First-principles data

r²SCAN+rVV10 predicts that diethyl sulfide adsorbed on methylated a-SiO₂ (SiOCH model) with 2.8 Si-CH₃ and 1.4 OH per nm² (A = 1.45 nm² per cell) (remark: one patch of a glass that a learned potential made; the slab may have a lower form) has a minimum S(molecule)–H(surface) distance of 2.20 angstrom and a Bader charge of the adsorbate of 0.06 e.